We ran optPBE-vdW on Ca2RuCu3O6 (C2/m) (remark: doubtful: it includes the strain energy of another functional's geometry) and found that its energy of formation is -1.69 eV/atom.
We ran HSE06+D3(BJ) on As5P3 (P1) (P1 order with 42% unlike pairs) (remark: doubtful: it includes the strain energy of another functional's geometry) and found that its energy relative to the P1 order with 75% unlike pairs is -13.49 meV/atom.
We ran DFT (LDA) on trimanganese silicide (Mn3Si) (P63/mmc) (spins parallel) and found that its net moment is 0.50 μB/atom.
We ran PET-OMat-S (machine-learned potential) on CdMo3 (Pm-3n) and found that its elastic constant C11 is 264.5 GPa, its elastic constant C12 is 151.5 GPa and its elastic constant C44 is -5.84 GPa.
We ran PET-OMat-S (machine-learned potential) on C2NSc6 (C2/m) and found that its shear modulus (Hill average) is 47.92 GPa, its Young's modulus (Hill average) is 120.3 GPa, its Poisson's ratio (Hill average) is 0.255, its longitudinal speed of sound in a polycrystal is 6.644 km/s, its transverse speed of sound in a polycrystal is 3.808 km/s and its elastic Debye temperature is 488.0 K.
We ran optPBE-vdW on I2La2Sn (R-3m) and found that its energy of formation is -1.45 eV/atom.
When Pd2V (Immm) (-1% biaxial strain in the (010) plane) is calculated with r2SCAN+SOC, the density of states within about 0.2 eV of the Fermi level is 0.785 states/eV per atom and the mean Fermi velocity is 4.274 10⁵ m/s.
When silicon monotelluride (SiTe) (C2) (-0.5% uniaxial strain along [100]) is calculated with r2SCAN+D3(BJ), the volume is 30.7 Å³/atom.